Computed values

We ran harmonic transition-state theory on optB88-vdW//rev-vdW-DF2 on the dissociation of adsorbed CH3C(CH2)C(CH2)(CH3)O into adsorbed CH3C(CH2)(O)C(CH2)CH2 and H on Ru(10-11) (remark: the same calculation in rev-vdW-DF2 missed its lab check on barriers) and found that its lg(k_fwd/s⁻¹) at 200 °C is 9.8, its lg(k_fwd/s⁻¹) at 300 °C is 10.4, its lg(k_fwd/s⁻¹) at 400 °C is 10.8 and its log10 of the reverse rate coefficient in s⁻¹ per surface site at 300 °C, for unit coverages of the reacting species is 6.3.